DFT results

[ωB97X-D3(BJ)] the gas-phase protolysis MoI4 + CH3OH → Mo(CH3O)I3 + HI: Mo-O distance (new bond in the first product) = 1.82 Å, Mo-O Mayer bond order (new bond in the first product) = 1.06, Hirshfeld charge on the Mo in the first product = 0.48 e, H-I distance (new bond in the second product) = 1.61 Å, H-I Mayer bond order (new bond in the second product) = 0.99